Calculated properties

Crystal  Space group  System  Method  Result
BaSn3S4  R3  -  r²SCAN+rVV10  formation energy -1.00 eV/atom
CdZnSb2  P212121  temperature: 600, bands: hse06, carriers: electrons, doping: 19  perturbation theory (r²SCAN)  electronic permittivity, as AMSET was given it 22.1